DFT results

With DFT-r2SCAN, we obtain for orthorhombic NbAuGaAl [Pmmm, orthorhombic] (remark: metallic, and in good metals electrons carry most of the heat) a Pugh ratio (K/G) of 2.28, a P-wave velocity V_P of 4.96 km s⁻¹, a speed of sound (transverse waves) of 2.61 km s⁻¹, an average elastic wave velocity v_m of 2.92 km s⁻¹, a Debye temp. of 344 K and a glass limit of κ_lat of 0.89 W/(m·K).
Calculations on Co2Sb3 [R-3c] with DFT-r2SCAN (remark: metallic, and in good metals electrons carry most of the heat) yield a Pugh ratio (K/G) of 1.93, a P-wave velocity V_P of 4.73 km s⁻¹, a speed of sound (transverse waves) of 2.62 km s⁻¹, an average elastic wave velocity v_m of 2.92 km s⁻¹, a Debye temp. of 325 K and a glass limit of κ_lat of 0.78 W/(m·K).